Compound  Case  Functional  Remark  Result
initially clean Si(100)-p(2×2) (asymmetric dimers) with 0.8 HF/nm² added  recoil ejection of SiF from the surface, whole SiF group kicked along the outward surface normal, 3 Si–Si bonds to the surface, group's Si atom 1.49 Å below the topmost atom, 1.18 nm² cell, 0 K  r²SCAN molecular dynamics  this method missed its lab check on differences between elements' cohesive energies; the threshold for a recoil of one of its atoms alone could be quite different  threshold recoil energy 8.10 eV; ratio of the threshold recoil energy to the frozen-atom removal energy 1.31
rearranged form of amorphous Si3N4 with NH2 and NH, then modified (added HCl: 5.2 per nm²)  recoil ejection of NH4 from the surface, kick along the outward normal to the group NH4 as a whole, which has no covalent bonds to the surface and whose N lies 1.01 Å below the highest atom, 1.16 nm² cell at 0 K  r²SCAN molecular dynamics  not checked against measurements; it's an ion on the surface but leaves neutral, so this includes moving an electron; a learned potential made the glass; the threshold for a recoil of one of its atoms alone could be quite different  threshold recoil energy 5.75 eV; ratio of the threshold recoil energy to the frozen-atom removal energy 1.06
Si0.5Ge0.5(100)-(2×1), with one H on each dimer atom, then modified (added HCl: 3.3 per nm²)  recoil ejection of GeH2 from the surface, kick along the outward normal to the group GeH2 as a whole, which has 2 Ge-Ge bonds to the surface and whose Ge lies 3.37 Å below the highest atom, 1.22 nm² cell at 0 K  r²SCAN molecular dynamics  not checked against measurements  threshold recoil energy 5.00 eV; ratio of the threshold recoil energy to the frozen-atom removal energy 1.17
fluorinated α-Al2O3(0001), with 15.3 bridging F per nm²  recoil ejection of O from the surface, O knocked outward at 0° to the surface normal, starting 2.07 Å below the highest atom, 4 O-Al bonds to the substrate, 1.37 nm² supercell at 0 K  r²SCAN molecular dynamics  not checked against measurements; it probably has to squeeze past another atom  threshold recoil energy 22.6 eV; ratio of the threshold recoil energy to the frozen-atom removal energy 2.17
amorphous SiO2 with free OH at a surface density of 1.4 groups/nm²  recoil ejection of H from the surface, momentum imparted along the outward normal to the topmost atom, H, held to the surface by 1 H-O bond, 1.45 nm² surface cell at 0 K  r²SCAN molecular dynamics  not checked against measurements; a learned potential made the glass  threshold recoil energy 7.05 eV; ratio of the threshold recoil energy to the frozen-atom removal energy 1.32
initially bare monoclinic HfO2(-111), then modified (O replaced by 2 F: 0.8 per nm²)  recoil ejection of HfF from the surface, kick along the outward normal to the group HfF as a whole with ligands that it shared with its neighbours, which has 5 Hf-O, 1 Hf-F and 1 F-Hf bonds to the surface and whose Hf lies 1.23 Å below the highest atom, 1.31 nm² cell at 0 K  r²SCAN molecular dynamics  not checked against measurements; may be off, as the trajectory didn't conserve energy well; it passes close to another atom; the threshold for a recoil of one of its atoms alone could be quite different  threshold recoil energy (at which the Hf leaves as HfF2O) 18.4 eV
initially bare TiN(100), then modified (N replaced by O: 2.8 per nm²)  recoil ejection of O from the surface, O knocked outward at 0° to the surface normal, starting 0.14 Å below the highest atom, 5 O-Ti bonds to the substrate, 0.71 nm² supercell at 0 K  r²SCAN molecular dynamics  not checked against measurements  threshold recoil energy 9.05 eV; ratio of the threshold recoil energy to the frozen-atom removal energy 1.12
copper (111) (clean starting surface, added fluorine coverage 9.1 nm⁻²)  recoil ejection of CuF from the surface, kick along the outward normal to the group CuF as a whole with ligands that it shared with its neighbours, which has 9 Cu-Cu, 1 Cu-F and 2 F-Cu bonds to the surface and whose Cu lies 1.33 Å below the highest atom, 0.66 nm² cell at 0 K  r²SCAN molecular dynamics  this method missed its lab check on differences between elements' cohesive energies; may be off, as the trajectory didn't conserve energy well; it probably has to squeeze past another atom; the threshold for a recoil of one of its atoms alone could be quite different  threshold recoil energy 5.96 eV; ratio of the threshold recoil energy to the frozen-atom removal energy 1.22
tungsten (110) (clean starting surface, added oxygen coverage 1.2 nm⁻²)  recoil ejection of O from the surface, momentum imparted along the outward normal to the topmost atom, O, held to the surface by 3 O-W bonds, 0.85 nm² surface cell at 0 K  r²SCAN molecular dynamics  this method missed its lab check on differences between elements' cohesive energies  threshold recoil energy 7.45 eV; ratio of the threshold recoil energy to the frozen-atom removal energy 1.02